Calculated properties

Ti4VCN4 (space group Immm) by DFT-r2SCAN -> E_f -1.67 eV per atom
fluorite-type silicon dioxide by MACE-MPA-0 (machine-learned potential) -> relative energy vs. the I4/mmm polymorph 1150 meV/atom
monoclinic HfO2 (space group P21/c), -1.5% biaxial strain in the (001) plane by DFT-r2SCAN -> mean in-plane stress σ_∥ (positive = tensile) -6.906 GPa
Al4P2AsSb (space group Pmm2, No. 25), +2% uniaxial strain parallel to [010] by DFT-PBEsol -> theoretical E_gap 0.46 eV